hydroxylated anatase TiO<sub>2</sub>(001) surface (4.7 terminal OH/nm²), surface Ti atom (bonded to 5 O, and to F of the adsorbate; 1.3 Å below the adsorbate-free surface's top heavy atom; one of 2 alike) beside reacted F2 (split into 2 × F (on Ti)), coverage 0.78 per nm²
functional: r²SCAN+rVV10
remark: the real surface's full reconstruction is left out; other products may be lower
minimum Ti–O bond length: 1.77 angstrom
length of the longest titanium–oxygen bond: 2.20 angstrom
length of the Ti-F bond to the adsorbed species: 1.77 angstrom